r²SCAN+U gives NaBa2Cu2O5 (No. 71) a volume per atom of 15 Å3/atom.
r2SCAN gives CeFe2BeB5 (No. 44) a volume per atom of 9 Å3/atom.